{"formula": "U2NiC3", "sg": "Pnma", "xc": "DFT (r2SCAN)", "incompressibility [GPa]": 172}
{"formula": "Mg8Hg3CdS12", "sg": "P1", "xc": "r2SCANh", "formation enthalpy [eV/atom]": -1.25}
{"formula": "CuBeGaSe3", "sg": "Cc", "case": "neutral copper vacancy defect (Vac_Cu)", "xc": "DFT (r2SCAN)", "ΔM_tot per vacancy [μ_B]": 0.00}
{"formula": "dinickel boride(101) slab", "sg": "I4/mcm", "case": "spin-unpolarized", "xc": "RPBE", "surface energy γ [J m-2]": 2.00}